DFT results

- face-centered cubic Pt: r2SCAN+D4 spin moment of Pt 0.00 μB